Computed values

According to DFT (r2SCAN), PtAuGa2 (Pmc21) has a ΔE_f of -0.48 eV atom⁻¹.
At the hybrid DFT (HSE06) level, a neutral O-site vacancy (V_{O}) (site 1 of 6) in BaLaMnNbO6 (P1) (30-atom host supercell) (remark: not the ground state) shows a calculated largest energy gap near the Fermi level of 1.348 eV, a calculated HOMO-LUMO gap of 1.348 eV, a total spin magnetic moment of the cell of 13 μB and a largest atomic spin magnetic moment of 4.367 μB.
At the hybrid DFT (HSE06) level, a neutral Pb-site vacancy (V_{Pb}) in a sheet of CaPb2Br6 (27-atom host supercell) shows a valence band maximum below the vacuum level of 7.49 eV.
According to sX-LDA, Cs2K2ZnSb2 (R-3m) has a calculated largest energy gap near the Fermi level of 1.032 eV and a calculated HOMO-LUMO gap of 1.032 eV.
According to hybrid DFT (HSE06), a (100) slab of CaZn3Al (I4mm) (t_film = 8.3 Å) (remark: doubtful: it includes the strain energy of another functional's geometry) has a γ_surf of 0.96 J m⁻².
At the DFT (r2SCAN) level, Ta4MoS10 (R3m) shows an average DOS within approximately ±0.4 eV of the Fermi level of 0.497 states/eV per atom.
At the DFT (r2SCAN) level, a (10-10) slab of Mn6Ge2P (P-62m) (t_film = 21.9 Å) shows an average DOS within approximately ±0.2 eV of the Fermi level of 0.312 states/eV per atom, a spin polarisation in the vicinity of the Fermi level of -23.28 % and a largest atomic spin magnetic moment of 3.747 μB.
According to SCAN+rVV10, Hf incorporated on the Y sublattice (Hf_{Y}) in La2Y2Lu2O9 (P-3m1) (site fraction 1/6) (remark: doubtful: it includes the strain energy of another functional's geometry) has a substitution energy of 1.73 eV.